Task: estimate the r2SCAN+U result for the chromium molybdenum oxide CrMoO<sub>4</sub> in I4<sub>1</sub>md.
Answer: Curie temperature T<sub>C</sub> 213 K, mean-field transition temperature T<sub>MF</sub> 301 K, Weiss temperature θ<sub>W</sub> 206 K, total magnon bandwidth W<sub>mag</sub> 181 meV, spin stiffness D 132 meV Å² and A<sub>exch</sub> 3.3 pJ/m

Q: What does r2SCAN give for intermetallic Y<sub>3</sub>Pd<sub>2</sub>Au<sub>3</sub> in P-62m?
A: The compression modulus is 99 GPa.

Task: estimate the r2SCAN result for the titanium tantalum germanide Ti<sub>4</sub>TaGe<sub>3</sub> in I4/mcm.
Answer: C11 308 GPa, C12 101 GPa, C13 77.8 GPa, C33 245 GPa, C44 44.7 GPa and C66 116 GPa

Task: estimate the r2SCAN+U result for the calcium vanadium oxide CaV<sub>4</sub>O<sub>10</sub> in Pmm2.
Answer: C11 200 GPa, C12 96.0 GPa, C13 31.2 GPa, C22 172 GPa, C23 26.4 GPa and C33 43.5 GPa

Q: What does r2SCAN give for Zr2ZnB2 in Cmmm?
A: The average volume per atom is 14 Å³/atom.

Q: What does r2SCAN give for 121Sb Mössbauer spectroscopy of iron zinc antimonide Fe<sub>3</sub>ZnSb<sub>12</sub> in R-3?
A: The ⟨δ⟩ relative to InSb is -1.10 mm/s.

Q: What does r2SCAN give for the scandium palladium germanide ScPdGe in P-6m2?
A: The average volume of scandium atoms by Bader partitioning is 11.0 Å³, the average volume of palladium atoms by Bader partitioning is 21.0 Å³ and the average volume of germanium atoms by Bader partitioning is 19.8 Å³.

Q: What does r2SCAN+rVV10 give for C<sub>10</sub>H<sub>20</sub>N<sub>2</sub>O<sub>3</sub> in P1?
A: The average Bader charge of C is 0.48 e, the average Bader charge of H is 0.08 e, the average Bader charge of O is -1.24 e and the average Bader charge of N is -1.30 e.

Q: What does r2SCAN give for intermetallic CaLaZnAl in F-43m?
A: The Ca 3d projected DOS at the Fermi level (states/eV per Ca atom) is 0.32, the La 5d projected DOS at the Fermi level (states/eV per La atom) is 0.62, the La 4f projected DOS at the Fermi level (states/eV per La atom) is 0.094, the Zn 3d projected DOS at the Fermi level (states/eV per Zn atom) is 0.006 and the Al 3p projected DOS at the Fermi level (states/eV per Al atom) is 0.30.

Task: estimate the r2SCAN result for intermetallic Mg<sub>7</sub>In<sub>6</sub> in R-3m.
Answer: unscreened plasma energy of the conduction electrons 6.77 eV, minimum principal-axis bare plasma energy ħω_p,min 6.60 eV, lowest bulk plasmon energy 11.14 eV, −ε<sub>1</sub>/ε<sub>2</sub> at 633 nm 2.5, absorptance averaged over the solar spectrum in the opaque limit 11 % and daylight transmittance of a 10 nm film 19 %

Q: What does r2SCAN+rVV10 shifted to the HSE06 gap give for Fr<sub>2</sub>KSbI<sub>6</sub> in Fm-3m?
A: The absorption threshold for vertical transitions at α = 10 μm⁻¹ is 3.18 eV, the α<sub>dir</sub>(589 nm) is 0.00 per μm and the ideal PCE at 0.5 μm absorber thickness (direct transitions only) is 4.7 %.

Q: What does r2SCAN+rVV10 give for Ag2ZnGeTe4 in I-42m?
A: The N(E<sub>F</sub>) with SOC is 0.04 per eV per atom.